DFT results

* Ge(110), with one H on each top Ge atom, etch step (*Ge)(*GeH)2GeBr + Br(g) → (*GeH)2GeBr2 + *Ge• (Br• breaking the Ge-Ge back bond), 1.36 nm² cell: rev-vdW-DF2//r2SCAN+rVV10 (remark: not checked against measurements; without the halogen atom's spin-orbit coupling) energy change from the separated reactants to the product -1.25 eV
* Si0.5Ge0.5(100)-(2×1), with one H on each dimer atom, etch step H2O2(g) → H2O (near the surface, with no covalent bond to it) + O (on the site's neighbour Ge and a further Ge), with the surface's Ge-Ge parted (the first reaction of H2O2 near the Si-Ge back bond of (*Ge)(*GeH)(*Si)SiH), near the site: one Ge that starts bonded to Si at 2.40, Ge at 2.43, Ge at 2.45 and Ge at 2.45 Å, 1.22 nm² cell: rev-vdW-DF2//r2SCAN+rVV10 (remark: not checked against measurements; a structure isn't fully relaxed; one random arrangement of the alloy) E_rxn (product minus isolated reactants) -1.69 eV